At the r2SCAN+rVV10 level, AsFSe (#31) shows a bulk modulus of 15 GPa.

According to r2SCAN+rVV10, S<sub>4</sub>Se<sub>3</sub>Ta<sub>17</sub> (#129) has a bulk modulus of 98 GPa.

According to r2SCAN meta-GGA, hcp Zr has a bulk modulus of 95 GPa. Measurements on Zr (P63/mmc) find a bulk modulus of 89.8 GPa.

According to r2SCAN+rVV10, Tl2YScTe4 (R-3m) has a bulk modulus of 37 GPa.

According to r2SCAN+D4, Al<sub>2</sub>GaSe<sub>3</sub> (#193) has a bulk modulus of 29 GPa.

According to r2SCAN meta-GGA, Hf<sub>7</sub>N<sub>8</sub>Sr (#225) has a bulk modulus of 252 GPa.

At the r2SCAN+U level, CuKO<sub>2</sub> (#63) shows a bulk modulus of 41 GPa.

According to r2SCAN meta-GGA, As<sub>3</sub>Ni<sub>4</sub>P<sub>2</sub> (#187) has a bulk modulus of 144 GPa.